Simulation summary

[r2SCAN] Mn2GaGe (I4mm): Ge 4s electron count per atom (filled states) = 1.5, E_F-referenced center of mass of the occupied Ge 4s partial DOS = -8.77 eV, Ge 4p electron count per atom (filled states) = 2.9, E_F-referenced center of mass of the occupied Ge 4p partial DOS = -3.79 eV
[r2SCAN+rVV10] Fr2TlYBr6 (Fm-3m): Tl 6s electron count per atom (filled states) = 1.9, barycentre of the filled part of the Tl 6s band referenced to the valence band edge E_v = -3.19 eV, Tl 6p electron count per atom (filled states) = 0.9, Y 4d electron count per atom (filled states) = 1.7, Br 4p electron count per atom (filled states) = 5.5, barycentre of the filled part of the Br 4p band referenced to the valence band edge E_v = -1.75 eV
[r2SCAN+rVV10] K3Ta2AsSe11 (Cc): Se 4p electron count per atom (filled states) = 4.4, barycentre of the filled part of the Se 4p band referenced to the valence band edge E_v = -2.37 eV
[r2SCAN+U] TbNi(SO4)(OH)3 (P212121): S 3p electron count per atom (filled states) = 1.2, barycentre of the filled part of the S 3p band referenced to the valence band edge E_v = -7.14 eV, O 2p electron count per atom (filled states) = 5.0, barycentre of the filled part of the O 2p band referenced to the valence band edge E_v = -3.66 eV
[r2SCAN] BaCN2 (P3121): Ba 5p electron count per atom (filled states) = 6.0, barycentre of the filled part of the Ba 5p band referenced to the valence band edge E_v = -11.60 eV, C 2p electron count per atom (filled states) = 2.0, barycentre of the filled part of the C 2p band referenced to the valence band edge E_v = -4.39 eV, N 2p electron count per atom (filled states) = 4.1, barycentre of the filled part of the N 2p band referenced to the valence band edge E_v = -2.60 eV
[r2SCAN] Y3ZnGa3Ge2 (P-62m): Ga 4p electron count per atom (filled states) = 2.3, E_F-referenced center of mass of the occupied Ga 4p partial DOS = -3.57 eV, Ge 4s electron count per atom (filled states) = 1.3, E_F-referenced center of mass of the occupied Ge 4s partial DOS = -8.98 eV, Ge 4p electron count per atom (filled states) = 2.9, E_F-referenced center of mass of the occupied Ge 4p partial DOS = -3.02 eV
[r2SCAN+rVV10] Rb2CdUTe4 (P2/m): Rb 4p electron count per atom (filled states) = 6.0, E_F-referenced center of mass of the occupied Rb 4p partial DOS = -11.95 eV, Cd 4d electron count per atom (filled states) = 10, E_F-referenced center of mass of the occupied Cd 4d partial DOS = -8.91 eV, U 6d electron count per atom (filled states) = 2.4, U 5f electron count per atom (filled states) = 2.9
[r2SCAN+U] RbCuAlF6 (Pnma): Rb 4p electron count per atom (filled states) = 6.0, barycentre of the filled part of the Rb 4p band referenced to the valence band edge E_v = -7.69 eV, Cu 3d electron count per atom (filled states) = 9.1, barycentre of the filled part of the Cu 3d band referenced to the valence band edge E_v = -2.71 eV, Al 3p electron count per atom (filled states) = 0.5, barycentre of the filled part of the Al 3p band referenced to the valence band edge E_v = -4.42 eV
[r2SCAN] Sc12Ni6Pd (Im-3): Sc 3d electron count per atom (filled states) = 1.9, E_F-referenced center of mass of the occupied Sc 3d partial DOS = -1.49 eV, Ni 3d electron count per atom (filled states) = 8.9, E_F-referenced center of mass of the occupied Ni 3d partial DOS = -2.22 eV, Pd 4d electron count per atom (filled states) = 9.3, E_F-referenced center of mass of the occupied Pd 4d partial DOS = -3.16 eV
[r2SCAN+rVV10] Rb2LiFeAs2 (Ibam): As 4p electron count per atom (filled states) = 4.5, barycentre of the filled part of the As 4p band referenced to the valence band edge E_v = -1.93 eV
[r2SCAN] Pd4Pt4Al (I4/mmm): Pd 4d electron count per atom (filled states) = 9.3, E_F-referenced center of mass of the occupied Pd 4d partial DOS = -2.86 eV, Pt 5d electron count per atom (filled states) = 9.0, E_F-referenced center of mass of the occupied Pt 5d partial DOS = -3.26 eV, Al 3p electron count per atom (filled states) = 2.1, E_F-referenced center of mass of the occupied Al 3p partial DOS = -4.69 eV
[r2SCAN] NbV3Mo4 (P4/mmm): Nb 4d electron count per atom (filled states) = 4.3, E_F-referenced center of mass of the occupied Nb 4d partial DOS = -2.29 eV, V 3d electron count per atom (filled states) = 3.8, E_F-referenced center of mass of the occupied V 3d partial DOS = -1.57 eV, Mo 4d electron count per atom (filled states) = 5.3, E_F-referenced center of mass of the occupied Mo 4d partial DOS = -2.11 eV